Simulation summary

* a-HfO2/a-InGaZnO4 stack, model's 2 O atoms bonded to three Ga and one Zn in the amorphous InGaZnO4 in a stack: PBEsol on HSE06 geometries (remark: atoms' shifts narrowly missed their lab check; one small model of the interface) mean initial-state O 1s binding energy shift relative to the average in the amorphous InGaZnO4 interior 0.27 eV, min ΔEB(O 1s, initial state) relative to the amorphous InGaZnO4 interior mean 0.21 eV, maximum initial-state O 1s core-level shift relative to the mean line inside the amorphous InGaZnO4 0.34 eV
* amorphous In-Ga-O with In:Ga = 3:1, O atom (neighbours Ga at 1.84 Å (which has 3 O), Ga at 1.91 Å (4 O), In at 2.27 Å (6 O); 2.16 Å from the defect) at an O vacancy (charge +1; the missing O was bonded to 1 In and 2 Ga; nearest metals Ga at 1.7 Å, Ga at 2.2 Å, In at 2.2 Å, In at 3.2 Å and Ga at 3.2 Å): HSE06 on r²SCAN geometries (remark: a learned potential made the glass; this form is never the stable one in HSE06) s-orbital spin population in the atom's PAW sphere 0.006 electrons, p component of the local spin magnetization in the PAW sphere 0.060 electrons
* O vacancy whose neighbors include 2 N in place of 2 O, near the interface of a-HfO2 on a-In2O3, z = 0.6 Å into amorphous In2O3, with z = 0 at interface 1: HSE06 (remark: one site in one model; a lower structure may be missing; the defect moves or rebonds away from this site; an unsure charge correction; not checked against measurements) energy of the passivating reaction with atom exchange against N2 and O2 molecules (negative when exothermic), Fermi level mid-gap in amorphous In2O3 5.11 eV
* wz-Ga0.75Sc0.25N with a cation-site Lu concentration of 4.17%, cell and ions relaxed to zero stress, single Ga34Sc12Lu2N48 SQS cell: r²SCAN+rVV10 ECN of Ga 4.0, mean interatomic distance from Ga to its bonded neighbors 1.958 Å, ECN of Sc 4.0, mean interatomic distance from Sc to its bonded neighbors 2.079 Å, ECN of Lu 4.0, mean interatomic distance from Lu to its bonded neighbors 2.154 Å
* single Co adatom on clean tetragonal W2N(001) (β-Mo2N structure): RPBE (remark: the same calculation in r2SCAN+rVV10 missed its lab check on metal adatoms; the adatom is metastable, as it's lower once it enters or rearranges the surface; the surface is metastable, as it has a lower form) Ead, free-atom reference (negative for exothermic adsorption) -3.621 eV
* amorphous SiO2 with a surface OH concentration of 4.1 per nm², reaction O-SiH(NMe2)2* → O-SiH(NMeCH2)* + HNMe2 (hydrogen transfer between ligands; following O-H* + SiH(NMe2)3 → O-SiH(NMe2)2* + HNMe2; the grafted Si is bonded to one O of the surface), 1.45 nm² supercell: rev-vdW-DF2//r²SCAN+rVV10 (remark: not checked against measurements; one patch of a glass that a learned potential made) forward activation energy 2.43 eV
* the reaction SiHF* → SiH* + F* on Si-terminated PtSi(011) (axes b < a < c): RPBE//rev-vdW-DF2 ETS − EIS, with the adsorbed reactant as initial state 0.78 eV
* isolated neutral Ti–Cr diatomic system, lowest-energy state found, with respect to the isolated atoms: scalar-relativistic CCSD(T) (remark: not checked against measurements) interaction energy ΔE_int at 0.6 Å 529.0 eV, interaction energy ΔE_int at 0.7 Å 283.3 eV, interaction energy ΔE_int at 0.8 Å 158.2 eV, interaction energy ΔE_int at 0.9 Å 91.22 eV, interaction energy ΔE_int at 1 Å 53.42 eV, interaction energy ΔE_int at 1.1 Å 30.69 eV
* amorphous InGaZnO4 (cooled at 3 K/ps), Zn atom (bonded to 4 O; 2.80 Å from the defect) at an O vacancy holding two H (charge +2; as one H on metal and a hydroxyl; the missing O was bonded to 2 In and 1 Ga; nearest metals Ga at 1.9 Å, In at 2.0 Å, In at 2.3 Å, Ga at 3.3 Å and Zn at 3.6 Å): HSE06 on r²SCAN geometries (remark: such values missed their lab check; a learned potential made the glass) C_Q(⁶⁷Zn) 26.0 MHz
* β-trisilicon tetranitride, (C_Si + C_N) complex, charge +3, on the N site with 3 Si at 1.73 to 1.74 Å, atom: C with 1 N at 1.32 Å, 1 C at 1.46 Å and 1 Si at 2.14 Å, part of the defect: r²SCAN net Bader charge on C in the ground state 0.26 e
* YNiP [P63/mmc], r2SCAN structure: LAK + Boltzmann transport with a constant mean free path (remark: the same calculation in r2SCAN missed its lab check) ordinary low-field Hall coefficient RH for B ∥ a at 295 K (negative for electrons) -2.88 ×10⁻¹⁰ m³/C, low-field ordinary Hall coeff. (295 K, B ∥ c, n-type negative) 6.97 ×10⁻¹⁰ m³/C, orientation-averaged normal Hall coefficient at 295 K (low field, negative for n-type conduction) 0.405 ×10⁻¹⁰ m³/C
* Si(100)-(2×1), with one F on each dimer atom, etch step (*Ge)2(*SiF)SiF → the surface without it + SiF2(g) (SiF2 leaving, with its neighbour's F; Ge in place of two of the site's Si neighbours), 1.18 nm² cell: rev-vdW-DF2//r²SCAN+rVV10 (remark: r2SCAN+rVV10 missed its lab check on desorption; for the first to leave a perfect terrace) energy change of reaction through to fully separated products 3.70 eV
* OH⁻ formation from BF(OH)2 by gas-phase DEA with loss of neutral BF(OH): PBE0-D3(BJ)//ωB97X-D3(BJ) (remark: not checked against measurements) Eth (thermochemical, 0 K) 4.59 eV
* single Si vacancy in the near-interface region of HfO2 on (001)-oriented Si, interface 1: upper (001) face of Si next to HfO2, distance into Si: 1.7 Å, site coordination: 4 Si: HISS (remark: one site in one model; shallow levels aren't counted; includes a wider rearrangement of the stack; the carrier is trapped on other atoms nearby) stable defect charge at EF − EV = 0, with EV that of Si 2 e, stable charge state at the Si CBM -2 e
* F2 on the Ge(100)-(2×1):H surface, one H on every dimer atom, coverage 0.78 per nm², reacted: split into HF (with H from the surface, unbound) and F (on Ge), 1 F-F bond opened: r²SCAN+rVV10 (remark: not checked against measurements) ΔE_ads, reactive, from the gas phase (exothermic < 0) -6.57 eV
* extra Mg atom in porous organosilicate glass (SiCOH) with two methyl groups to three Si, defect charge 0, energetically preferred site of each cell, arithmetic mean over cells: DD-PBE0 on r²SCAN geometries (remark: not checked against measurements; the glass is a bond-switching model) solution energy relative to a free Mg atom -0.40 eV
* *CH3C(CH)(CH3)NH2 → *CH3C(C)(CH3)NH2 + *H over Mo(110): rev-vdW-DF2 r(C···H) of the scissile bond in the transition structure 1.53 Å, imaginary frequency of the transition state (magnitude, rigid slab) 925 cm^-1, q_Bader(ads) at the TS -0.93 e, E_ZPE(TS) − E_ZPE(IS) -0.11 eV
* surface reaction CCCH2CHO_ads → CH2CHO_ads + C2_ads over W(110): harmonic transition-state theory on rev-vdW-DF2 (remark: this method missed its lab check on barriers) log₁₀ of the forward rate constant kf (s⁻¹) at 200 °C 6.8, log₁₀ of the forward rate constant kf (s⁻¹) at 300 °C 7.9, log₁₀ of the forward rate constant kf (s⁻¹) at 400 °C 8.7, log10(k_rev/s⁻¹) at 300 °C, per site at unit coverages 3.6
* CsCl-type RhAl(110) roughened by a compact island of about half a monolayer of its own atoms, in-plane cell area 100 Å²: PBEsol + Boltzmann transport (remark: the same calculation in r2SCAN missed its lab check on pure metals; a wider cell would probably scatter more) surface diffuseness 1 − p (0 = fully specular) 0.533, resistivity size-effect coefficient per surface, Δρ × t, thick-film limit, average over current directions 14.77 μΩ cm nm, surface-scattering contribution to the resistivity–thickness product per surface, thick-film limit, current along [001] 21.25 μΩ cm nm, surface-scattering contribution to the resistivity–thickness product per surface, thick-film limit, current along [1-10] 8.35 μΩ cm nm
* clean Ru(0001), reaction [C2H3O2]* + TiCl4 → Cl* + [C2H3O2]TiCl3* at a full inhibitor layer of acetic acid (bound by AcOH → C2H3O2* + ½ H2; 7.6 per nm²), surface cell area 1.57 nm²: optB88-vdW//r²SCAN+rVV10 (remark: not checked against measurements) ETS relative to the separated reactants 1.22 eV
* wurtzite ZnO [P63mc], N on O's site next to interstitial H, charge 0, atom: O with 4 Zn at 1.97 to 1.99 Å, 2.8 Å from the defect: HSE06 ΔSCF on r²SCAN geometries (remark: such values missed their lab check) ΔBE(O 1s) vs. defect-free bulk -0.09 eV
* the gas-phase dissociative ionization e⁻ + GeClI3 → GeI3 + Cl⁺ + 2 e⁻: PBE0-D3(BJ)//ωB97X-D3(BJ) (remark: not checked against measurements) Eth (thermochemical, 0 K) 16.41 eV
* CH3CH(CH3)OH on Cu(111): detailed balance with unit sticking on optB88-vdW//rev-vdW-DF2 (remark: the same calculation in rev-vdW-DF2 missed its lab check on binding energies) log10 of the desorption rate constant in s⁻¹ at 200 °C 10.1, log10 of the desorption rate constant in s⁻¹ at 300 °C 11.1, log10 of the desorption rate constant in s⁻¹ at 400 °C 11.8
* hydroxylated (-111) surface of monoclinic HfO2 with 2.3 terminal OH/nm² and 2.3 bridging OH/nm², band of the antisymmetric Hf-O stretch of O bonded to four Hf (mixed with the skeletal bend at Hf bonded to two Cl and three O; skeletal bend at Hf bonded to six O; one mode per cell) at the reacting site before the step (O)2HfCl2* + H2O → (O)2HfCl(OH)* + HCl (earlier: HfCl4 binds at O-H and loses Cl as HCl, then the grafted group loses Cl as HCl to another O-H), 1.3 nm² surface cell: r²SCAN+rVV10 (remark: less sure, as it couples to atoms that were held) relative weight of the specified vibration in the band 36 %